formula & system & functional & remark & result \\
\hline
α-cristobalite SiO$_2$(101) slab with single (Q3) silanols at a coverage of 4.9 nm⁻² & C atom (in a molecule with no bond to the surface; bonded to H, 2 C and Ru; one of 5 alike) of intact adsorbed (2,4-dimethylpentadienyl)(ethylcyclopentadienyl)ruthenium, coverage = 0.61/nm2 & r²SCAN+rVV10 & - & interatomic distance between bonded C and H atoms 1.08 Å; minimum C–C bond length 1.43 Å; longest C-C bond distance 1.44 Å; interatomic distance between bonded C and Ru atoms 2.19 Å; height relative to the topmost heavy atom of the surface before adsorption 3.0 Å \\
amorphous Al2O3 with 7.2 OH per nm² & C atom (bonded to 3 H and C) of intact adsorbed Si(nPr)Cl3, coverage 0.90 per nm² & r²SCAN+rVV10 & one small patch, and a learned potential made the glass; the surface is metastable, as it has a lower form; at best metastable, as a reacted form is lower; a bond of the surface opens & interatomic distance between bonded C and H atoms 1.09 Å; bonded C–C distance 1.52 Å; height relative to the topmost heavy atom of the surface before adsorption 2.4 Å \\